Calculated properties

When the neutral complex [Zr(C₁₀H₁₂N₂O₈)(H₂O)₂] in water (dodecahedral, singlet, ligand bound by 2 amine N and 4 carboxyl O; ligand, in any protonation state: ethylenediaminetetraacetate) is calculated with B3LYP-D4/C-PCM with 12 explicit outer waters, the average Zr–O(carboxyl) bond length is 2.145 Å, the mean zirconium–amine nitrogen bond length is 2.478 Å, the average Zr–O distance to the coordinated water molecules is 2.280 Å, the count of donated hydrogen bonds to outer-sphere water is 4 and the number of hydrogen bonds accepted from outer-sphere water molecules is 9.